First-principles data

- rhombohedral LaAlO3, Ta_La, 1 out of 8: DFT (PBEsol) (remark: doubtful: the result may have an error that comes from the set-up or the analysis) mean distance from the doped site to its 12 nearest neighbours 2.602 Å
- Co2Pt2Cu (space group Imm2), (110) surface, 4.3 Å film: r2SCAN meta-GGA surface energy 1.70 J/m²
- Ag2MnSnBr6 (space group R-3): DFT (PBEsol) mean electron mass 1.02 electron masses
- Li2NbO3 (space group C2/m): BEEF-vdW hole mass (harmonic mean over directions) 1.918 m_e
- Ca3AlO (space group Pm-3m), Zn_Ca, 1 out of 24: vdW-DF-cx+U density of states within about 0.4 eV of the Fermi level 0.526 states/eV per atom
- Hf3NbAl2C2 (space group P3m1), C_i[0], vs. pure elements, 32 atoms/cell: PET-OMAD-S (machine-learned potential) defect formation energy 0.72 eV
- wurtz-stannite Cu2HgSiSe4, Ti_Hg, 1 out of 4: DFT-LDA net spin moment of the cell 1.925 μB, largest spin moment on one atom 1.677 μB
- Ti5MoRu4 (space group P4/mmm), (110) surface, 8.6 Å film: r2SCAN meta-GGA work function 4.55 eV
- BaIr2As2(100) surface (space group I4/mmm), 8.1 Å thick: r2SCAN+D3(BJ)-ATM+SOC (remark: doubtful: it includes the strain energy of another functional's geometry) surface energy 1.01 J/m²
- HfSn3S5Se3 (space group Pm), Bi_Sn (site 2 of 3), 1 out of 9: r2SCAN+D3(BJ) lattice constant a 8.845 Å, lattice constant b 3.729 Å, lattice constant c 8.910 Å, mean distance from the doped site to its 6 nearest neighbours 2.751 Å, change in volume per atom 0.563 %
- RbH (space group Pm-3m), Ba substituting for Rb, 1 in 16: DFT-LDA (remark: doubtful) net spin moment of the cell 0.047 μB, largest spin moment on one atom 0.009 μB
- CsCOF3 (space group P21/c), V_F[0] (4-fold site), 24 atoms/cell: HSE06 hybrid DFT largest shift of a host atom 0.346 Å
- Sr5SnSe6 (space group C2/m): DFT (PBEsol) lowest optical phonon at the zone centre (negative if imaginary) 66.55 cm⁻¹
- NbCu2(10-10) surface (space group P63/mmc), 12.5 Å thick: PET-MAD-S 1.6 (machine-learned potential) surface energy 2.23 J/m²
- beta-V2O5: r2SCAN+rVV10 (remark: doubtful: it includes the strain energy of another functional's geometry) energy of formation -2.46 eV per atom [experiment: V2O5 (Pmmn): formation enthalpy = -1552 kJ/mol (298 K)]
- Zr6AuSn2 (space group P31m): r2SCAN meta-GGA lattice constant a 7.933 Å, lattice constant c 3.708 Å